Calculated properties

[LAK on r2SCAN geometries] a-InGaZnO4, O atom (bonded to 1 In, 2 Ga and 1 Zn; 3.50 Å from the defect) at interstitial H (charge +1; as a hydroxyl; nearest metals In at 2.5 Å, In at 2.7 Å, Ga at 2.7 Å, Ga at 2.9 Å and In at 3.1 Å) (remark: such values missed their lab check; a learned potential made the glass): C_Q (e²qQ/h) of ¹⁷O = 2.23 MHz
[r2SCAN ΔSCF] alpha-quartz SiO2 [P3221], P on Si's site next to Zr on Si's site, charge +1, atom: O with 1 P at 1.51 Å and 1 Zr at 2.03 Å, 1.5 Å from the defect (remark: such values missed their lab check): change in oxygen 1s binding energy from its perfect-crystal value = 1.47 eV, O 1s BE shift due to initial-state effects, relative to the perfect lattice = 1.82 eV, final-state contribution to the O 1s core-level shift relative to the perfect crystal = -0.35 eV